Calculated properties

the gas-phase dissociative ionization e⁻ + Ir(NH2)3 → Ir(NH2)2⁺ + NH2 + 2 e⁻ by r2SCAN-D4//ωB97X-D3(BJ) (remark: not checked against measurements; a ground state's spin is unsure) -> thermochemical threshold energy at 0 K 11.28 eV
silicon (Si), nitrogen-zinc pair (N_{Si}–Zn_{Si}), -1 charge state, C_3v configuration by PBEsol at r2SCAN's lattice -> mean distance from N to 3 Si neighbours (for the defect's N, 64-site cell, one k-point) 1.874 Å
thermal ALD of Ru on Ru(0001) using Ru(p-cymene)(CHD) and O₂, doses: 10 Pa for 2 s then 100 Pa for 10 s, with 5 s purges, chd: 1,3-cyclohexadiene, cymene: p-cymene by a mean-field microkinetic model on optB88-vdW//rev-vdW-DF2 (worse than guessing on published processes) (remark: this model missed its lab check; the model has no sink for the precursor's carbon, so any that stays limits growth; self-limited growth) -> net Ru growth per cycle (400 °C) 1.7 atoms/nm²
nickel disilicide (NiSi₂) (#225), Si randomly substituted for Ni, c = 12.1/100 per lattice site, or 36% relative to Ni sites only by GGA-PBEsol (remark: the lattice partly rebuilt itself on relaxing; a cell changed shape, which a film might not allow) -> density of states at the Fermi level 0.31 states/(eV atom)